Simulation summary

Crystal  Case  Theory  Remark  Result
sublimation 1/4 Ag4(C6H14PSSe)4(s) → AgC6H14PSSe(g) (C6H14PSSe has SMILES CC(C)P(=S)([Se-])C(C)C)  molecular solid, space group P21/c, 4 f.u. per primitive cell, ordered approximation to the disordered crystal  r2SCAN-D4//rev-vdW-DF2  the same calculation in rev-vdW-DF2 missed its lab check on differences between like compounds  static sublimation energy (no vibrations) 226.5 kJ/mol; sublimation enthalpy at 298 K (estimated as the static energy minus 2RT) 221.5 kJ/mol
solid La(hmds)(C5Me5)2  crystal of discrete molecules packed in P-3, 6 f.u. in the primitive cell  PBE0-D4//rev-vdW-DF2  the same calculation in rev-vdW-DF2 missed its lab check on differences between like compounds  static sublimation energy (no vibrations) 123.4 kJ/mol; sublimation enthalpy at 298 K (estimated as the static energy minus 2RT) 118.4 kJ/mol; D4 dispersion part of the static sublimation energy 150.8 kJ/mol
solid Tb(bipy)(hfac)3  molecular solid, space group P-1, 4 f.u. per primitive cell, ordered approximation to the disordered crystal  r2SCAN-D4//rev-vdW-DF2  the same calculation in rev-vdW-DF2 missed its lab check on differences between like compounds  static sublimation energy (no vibrations) 161.6 kJ/mol; sublimation enthalpy at 298 K (estimated as the static energy minus 2RT) 156.6 kJ/mol; D4 dispersion part of the static sublimation energy 105.2 kJ/mol
solid Fe(C7H4F6P)2  molecular crystal, space group C2/c, 2 formula units per primitive cell  r2SCAN+rVV10//rev-vdW-DF2  the same calculation in rev-vdW-DF2 missed its lab check on differences between like compounds  static sublimation energy (no vibrations) 131.5 kJ/mol; sublimation enthalpy at 298 K 126.7 kJ/mol
sublimation of solid CdI2 to gaseous CdI2  layer lattice, sp. gr. P3m1, primitive-cell Z = 13  rev-vdW-DF2  this method missed its lab check on differences between like compounds; this functional's sublimation energies depend on the pseudopotentials  static sublimation energy (no vibrations) 137.7 kJ/mol; sublimation enthalpy at 298 K (estimated as the static energy minus 2RT) 132.7 kJ/mol
the sublimation 1/2 Ga2(C5H9O2)2(C4H9)4(s) → GaC13H27O2(g) (C5H9O2 has SMILES [O-]CC1CCCO1, C4H9 has SMILES [CH2-]C(C)C)  molecular crystal, space group P-1, 1 formula unit per primitive cell, hypothetical packing copied from the Al analogue  r2SCAN+rVV10//rev-vdW-DF2  the same calculation in rev-vdW-DF2 missed its lab check on differences between like compounds  static sublimation energy (no vibrations) 160.6 kJ/mol; sublimation enthalpy at 298 K 156.3 kJ/mol
sublimation 1/2 Hg2(S2CNEt2)4(s) → HgC10H20N2S4(g)  crystal of discrete molecules packed in P21/c, 2 f.u. in the primitive cell  PBE0-D4//rev-vdW-DF2  the same calculation in rev-vdW-DF2 missed its lab check on differences between like compounds  static sublimation energy (no vibrations) 152.5 kJ/mol; sublimation enthalpy at 298 K (estimated as the static energy minus 2RT) 147.5 kJ/mol
sublimation Ta2(C3H9NSi)2(NMe2)6(s) → Ta2(C3H9NSi)2(NMe2)6(g) (C3H9NSi has SMILES C[Si](C)(C)[N-2])  crystal of discrete molecules packed in P-1, 6 f.u. in the primitive cell  r2SCAN+rVV10//rev-vdW-DF2  the same calculation in rev-vdW-DF2 missed its lab check on differences between like compounds  static sublimation energy (no vibrations) 144.5 kJ/mol; sublimation enthalpy at 298 K (estimated as the static energy minus 2RT) 139.6 kJ/mol